First-principles data

regular Hf-O bond near the interface of HfO2/nitrided SiO2 on Si(001), 1.1 Å into the amorphous SiO2 from interface 2, the first interface of SiO2 with HfO2, total charge 0, reaction: Hf-O + H2 → Hf-H + H-O; HISS + transition-state theory with a kT/h prefactor (remark: one path at one site in one model; the bonds that change differ from those named; an end point may not be fully relaxed; not checked against measurements); base-10 logarithm of the zero-point-corrected forward rate in s⁻¹ at 125 °C: -19.9; base-10 logarithm of the zero-point-corrected forward rate in s⁻¹ at 400 °C: -6.3; log10(k_reverse [s⁻¹]) at 125 °C, incl. ZPE: 2.7; log10(k_reverse [s⁻¹]) at 400 °C, incl. ZPE: 7.1
one adsorbed Rh atom on an Pt(111) substrate, no reaction with the surface; r2SCAN+rVV10 (remark: this method missed its lab check; includes a change of the slab's own moment; the program warned about an electronic state); E_bind vs. free atom (> 0 if bound): 4.17 eV
silylated SiO2 (α-cristobalite, (101) face) with 2.4 –OSi(CH₃)₃ and 2.4 residual OH per nm², N atom (in C2H6N; bonded to 2 C, and to C of the surface) of reacted Sn(NMe2)4 (split into C4H12N2Sn (with no bond to the surface), C2H6N (on Si) and C3H9N (with CH3 from the slab, with no bond to the surface)), at a coverage of 0.61/nm²; HSE06 ΔSCF on r2SCAN+rVV10 geometries (remark: its lab check passed, but had no case like this; one of several forms of this termination; other products may be lower); EB(N 1s) (adsorbate-free surface E_vac = 0, calibrated to one experimental line): 404.53 eV
InGaZnO4 (amorphous), Zn atom (bonded to 4 O; 3.53 Å from the defect) at an O vacancy holding one H (charge +1; as H on metal; the missing O was bonded to 1 In, 2 Ga and 1 Zn; nearest metals Zn at 2.0 Å, Ga at 2.2 Å, In at 2.3 Å, Zn at 3.3 Å and Ga at 3.4 Å); r²SCAN (remark: not checked against measurements; a learned potential made the glass; includes a lasting rearrangement of the glass; without the cell's charged background, about 0.2 eV higher per unit of positive charge; with the core hole its sign may differ); Zn 1s BE shift (initial state only) vs. mean Zn BE of the defect-free film: 0.24 eV; initial-state ΔBE(Zn 1s) vs. the same atom without the defect: 0.12 eV